Q: What does r²SCAN give for V3MoN4 (space group P-4m2)?
A: The heat of formation is -0.97 eV per atom.

Task: estimate the r2SCAN+rVV10 result for Cu$_{4}$Pd$_{4}$Ba$_{5}$ (space group Immm).
Answer: V/N 26.0 Å^3/atom

Task: estimate the r2SCAN+rVV10 result for CuSbTe$_{2}$ (space group C2/m).
Answer: κ$_{L}$ along a at 300 K (BTE, r2SCAN) 1.33 W/(m K), b-axis lattice thermal conductivity at 300 K from the Boltzmann transport equation with r2SCAN 1.74 W/(m K), c-axis lattice thermal conductivity at 300 K from the Boltzmann transport equation with r2SCAN 0.56 W/(m K), Λ at κ$_{cum}$/κ$_{L}$ = 0.5 (r2SCAN phonon BTE, 300 K) 14.5 nm, κ$_{L}$ (avg., isotopically pure, 300 K, r2SCAN-BTE) 1.21 W/(m K) and τ$_{4ph}$⁻¹/τ$_{tot}$⁻¹ for heat-carrying modes (r2SCAN-BTE, T = 300 K) 9.4 %
In the lab, CuSbTe2 (phase not stated) shows a thermal conductivity of 1.34 W/(m K).

Q: What does r2SCAN+U give for Bi2MnTiO6 (space group Pm)?
A: The V/N is 14.6 Å^3/atom.

Q: What does r2SCAN+rVV10 give for SnNiSe (space group P2$_{1}$3)?
A: The net magnetic moment μ is 0.00 μB/atom.

Q: What does HSE give for HfOCl$_{2}$ (space group Immm)?
A: The computed energy band gap is 3.85 eV.

Q: What does r2SCAN+U give for CuK$_{3}$O$_{2}$ (space group P4$_{1}$2$_{1}$2)?
A: The highest Γ-point phonon frequency without LO–TO splitting is 625 cm^-1, the fraction of the total IR intensity in the strongest line is 46 %, the band strength A of the most intense infrared absorption is 723 km/mol per formula unit, the volume-normalized sum of all IR mode intensities is 12.78 km/mol per Å³ and the ν (strongest IR line) is 625 cm^-1.

Task: estimate the r2SCAN+rVV10 result for SnIn$_{20}$Zn$_{3}$O$_{32}$ (space group P$\bar{4}$3m).
Answer: V/N 13.6 Å^3/atom

Q: What does r²SCAN give for a (110)-oriented surface of MgCa$_{4}$S$_{5}$ (space group I4/mmm)?
A: The ionization potential (IP) is 5.09 eV.

Task: estimate the r2SCAN, for the best-conducting or the mean polarisation result for GaIn$_{6}$ (space group P2$_{1}$/c).
Answer: energy of the first plasmon for the polarisation of highest conductivity or averaged over polarisations 11.40 eV

Task: estimate the Meep, on r2SCAN with the gap of HSE06 result for In4GaN5 (space group P21).
Answer: wire-grid polarisation extinction ratio for 193 nm light 45.0 dB and wire-grid transmission for the passed polarisation at 193 nm 27 %

Task: estimate the LAK result for Zn$_{2}$Gd$_{5}$As$_{3}$O$_{5}$ (space group P3m1).
Answer: heat of formation -2.41 eV per atom

Q: What does Boltzmann equation in PET-MAD, on a structure that the potential relaxed and DFT didn't give for BeZnSiO$_{4}$ (space group I$\bar{4}$) (temperature: 300)?
A: The wave-like tunneling fraction of κ$_{L}$ at 300 K from the Boltzmann transport equation with a machine learning potential is 0.70 %, the four-phonon scattering rate normalized to the total rate for heat-carrying phonons at 300 K (BTE with MLP force constants) is 4.3 %, the Λ$_{50}$ at 300 K (phonon BTE, MLIP) is 106.7 nm, the aa component of the lattice thermal conductivity tensor at 300 K (phonon Boltzmann equation, ML interatomic potential) is 18.29 W/(m K), the bb component of the lattice thermal conductivity tensor at 300 K (BTE with MLIP force constants) is 18.29 W/(m K) and the κ$_{L}$,c(300 K) from MLIP + phonon BTE is 21.77 W/(m K).

Task: estimate the r²SCAN result for TaLi$_{3}$O$_{4}$ (space group P2/c).
Answer: heat of formation -2.71 eV per atom

Q: What does r²SCAN give for Nb$_{2}$MgN$_{3}$ (space group P6$_{3}$/mcm)?
A: The ρ is 6.77 g/cm³, the energy above the convex hull of competing phases is -92 meV/atom, the E$_{coh}$ is 6.20 eV per atom and the DOS at the Fermi level is 0.01 per eV per atom.

Task: estimate the Boltzmann equation in r2SCAN, with Co's mass set to 27 result for Co$_{2}$MgO$_{4}$ (space group Fd$\bar{3}$m) (temperature: 300, mass of: Co, mass: 27.0).
Answer: coherence fraction κ$_{C}$/(κ$_{P}$ + κ$_{C}$) at 300 K from r2SCAN BTE calculations with one element's mass modified 2.19 %, four-phonon contribution to the total scattering rate of heat-carrying phonons at 300 K with one element's mass modified (BTE, r2SCAN) 2.0 %, phonon MFP at 50% κ$_{L}$ accumulation at 300 K from the r2SCAN BTE with the atomic mass of one element modified 137.7 nm, κ$_{L}$ along a at 300 K (BTE, r2SCAN, one element's mass modified) 60.72 W/(m K), b-axis lattice thermal conductivity at 300 K (BTE, r2SCAN) with the atomic mass of one element changed 60.72 W/(m K) and κ$_{ph}$ ∥ c (300 K, phonon BTE, DFT-r2SCAN, modified mass for one element) 60.72 W/(m K)